Simulation summary

Se on As's site next to interstitial H in zinc-blende GaAs [F-43m] (net spin 0 μB at charge +2 and 1 μB at charge +1, in a metastable form at charge +1) was studied in r2SCAN + one-dimensional multiphonon theory with HSE06 coupling (remark: one charge is never the lowest (negative U); the pair isn't bound at some charges; from an extrapolated curve; such values missed their lab check badly, and real capture can be far faster), where its direct multiphonon electron capture cross-section at room temperature, charge state +2 equals 2.7e-13 cm².